Q: What does PBEsol give for Cu2P (Fm-3m)?
A: The density of states within about 0.2 eV of the Fermi energy is 0.386 states/eV per atom, the Fermi velocity averaged over the Fermi surface is 7.866 10⁵ m/s, the modulus of rigidity (Hill average) is 50.44 GPa, the E_Hill is 134.8 GPa, the elastic stiffness constant C11 is 190.3 GPa and the elastic stiffness constant C12 is 110.9 GPa.

Q: What does rev-vdW-DF2 give for a slab cut parallel to the (100) plane of Hf2In5 (approximately 10 Å thick)?
A: The density of states within about 0.2 eV of the Fermi energy is 0.755 states/eV per atom.

Task: estimate the PBEsol result for a (001) slab of Y4CoPd (C2/c) (10.2 Å slab).
Answer: density of states within about 0.2 eV of the Fermi energy 1.189 states/eV per atom

Task: estimate the LDA result for a (110) slab of CrRh (P4/mmm) (5.5 Å slab).
Answer: density of states within about 0.2 eV of the Fermi energy 1.769 states/eV per atom, spin polarisation of the electronic states near the Fermi level 31.96 % and largest atomic spin magnetic moment 2.790 Bohr magnetons

Task: estimate the PBEsol result for a (110) slab of Nb4Mn5Al (P4/mmm) (4.3 Å slab).
Answer: density of states within about 0.2 eV of the Fermi energy 1.128 states/eV per atom, spin polarisation of the electronic states near the Fermi level -28.70 % and largest atomic spin magnetic moment 2.028 Bohr magnetons

Q: What does r2SCAN give for a (101) slab of Zr5Fe4Rh (P4/mmm) (9.3 Å slab)?
A: The density of states within about 0.2 eV of the Fermi energy is 0.762 states/eV per atom, the spin polarisation of the electronic states near the Fermi level is -14.50 % and the largest atomic spin magnetic moment is 2.621 Bohr magnetons.

Q: What does HSE06 give for a (10-10) slab of NbWMn4 (P-3m1) (12.2 Å slab) (remark: doubtful: the cells may be in different spin or electronic states, so their differences needn't come from the stated change)?
A: The density of states within about 0.2 eV of the Fermi energy is 0.773 states/eV per atom.

Q: What does r2SCAN+SOC give for a (110) slab of AgCu5 (P4/mmm) (7.5 Å slab) (remark: doubtful)?
A: The density of states within about 0.2 eV of the Fermi energy is 0.351 states/eV per atom.

Task: estimate the HSE06 result for a (100) slab of SrAg3Ga2 (C2/m) (14.8 Å slab).
Answer: density of states within about 0.2 eV of the Fermi energy 0.337 states/eV per atom

Q: What does AM05 give for Ca2YAu2AgIn3 (Amm2) (remark: doubtful)?
A: The density of states within about 0.2 eV of the Fermi energy is 0.538 states/eV per atom.

Task: estimate the PBEsol result for a (110) slab of HfMoSi4 (P4/mmm) (9.1 Å slab).
Answer: density of states within about 0.2 eV of the Fermi energy 0.554 states/eV per atom

Q: What does r2SCAN+SOC give for a (100) slab of Pd8SbSe2 (C2/m) (13.9 Å slab)?
A: The density of states within about 0.2 eV of the Fermi energy is 0.448 states/eV per atom.

Q: What does HSE06 give for a (100) slab of Co2ZrGe2 (I4/mmm) (7.5 Å slab)?
A: The density of states within about 0.2 eV of the Fermi energy is 0.433 states/eV per atom.

Task: estimate the HSEsol result for the (11-20) surface of C40 TaSi2 (P6422) (10.3 Å film).
Answer: density of states within about 0.2 eV of the Fermi energy 0.322 states/eV per atom

Task: estimate the r2SCAN result for a (100) slab of Ag2SbF8 (C2/m) (10.0 Å slab).
Answer: density of states within about 0.2 eV of the Fermi energy 0.299 states/eV per atom

Task: estimate the PBEsol result for a (001) slab of V (Pm-3n) (11.2 Å slab).
Answer: density of states within about 0.2 eV of the Fermi energy 1.488 states/eV per atom

Q: What does PBEsol give for a (0001) slab of Mg4Zn3 (P6_3/m) (11.5 Å slab)?
A: The density of states within about 0.2 eV of the Fermi energy is 0.410 states/eV per atom.

Task: estimate the SG4 result for ZrRhCuSi2 (I-4m2).
Answer: density of states within about 0.2 eV of the Fermi energy 0.501 states/eV per atom

Task: estimate the vdW-DF-C09 result for a (100) slab of AgAl (C2/m) (8.2 Å slab) (remark: doubtful).
Answer: density of states within about 0.2 eV of the Fermi energy 0.301 states/eV per atom

Q: What does HSE06 give for a (10-10) slab of SrMgAu2Ga2 (P-3m1) (3.9 Å slab) (remark: doubtful)?
A: The density of states within about 0.2 eV of the Fermi energy is 0.488 states/eV per atom.

Task: estimate the HSE06 result for the (001) surface of HfTaSi (I4/mmm) (14.5 Å film).
Answer: density of states within about 0.2 eV of the Fermi energy 0.361 states/eV per atom

Task: estimate the PBEsol result for a slab cut parallel to the (11-20) plane of Co2NiSi3 (~8 Å slab cut parallel to the {110} planes of the cubic parent structure).
Answer: density of states within about 0.2 eV of the Fermi energy 0.681 states/eV per atom

Task: estimate the r2SCAN-L result for an atomically thin sheet of TiSbSe4 (C2/m) (3-layer slab).
Answer: density of states within about 0.2 eV of the Fermi energy 0.375 states/eV per atom

Q: What does r2SCAN+rVV10+SOC give for the (001) surface of Ru5AuGa6 (Immm) (12.7 Å film)?
A: The density of states within about 0.2 eV of the Fermi energy is 0.612 states/eV per atom.

Task: estimate the r2SCAN result for La5NS4 (R-3m).
Answer: density of states within about 0.2 eV of the Fermi energy 0.435 states/eV per atom

Task: estimate the r2SCAN-L result for SrIrSi (P4/nmm).
Answer: density of states within about 0.2 eV of the Fermi energy 0.495 states/eV per atom

Task: estimate the r2SCAN result for a (110) slab of ScNiAl4 (P2_1/m) (11.4 Å slab).
Answer: density of states within about 0.2 eV of the Fermi energy 0.426 states/eV per atom

Q: What does HSE06 give for a (11-20) slab of PtAu3 (P-6m2) (8.4 Å slab) (remark: doubtful)?
A: The density of states within about 0.2 eV of the Fermi energy is 0.294 states/eV per atom.

Task: estimate the r2SCAN result for a (11-20) slab of MgSc4AgZn2 (R-3m) (9.6 Å slab).
Answer: density of states within about 0.2 eV of the Fermi energy 0.987 states/eV per atom

Task: estimate the r2SCAN result for a (010) slab of AlSb (Cm) (8.0 Å slab) (remark: doubtful).
Answer: density of states within about 0.2 eV of the Fermi energy 0.153 states/eV per atom

Task: estimate the optB86b-vdW result for a (110) slab of ScZrNi2 (Fm-3m) (6.7 Å slab).
Answer: density of states within about 0.2 eV of the Fermi energy 0.825 states/eV per atom

Task: estimate the PBEsol result for a (100) slab of PrSn2 (Cmmm) (4.5 Å slab).
Answer: density of states within about 0.2 eV of the Fermi energy 2.646 states/eV per atom, spin polarisation of the electronic states near the Fermi level 83.57 % and largest atomic spin magnetic moment 2.455 Bohr magnetons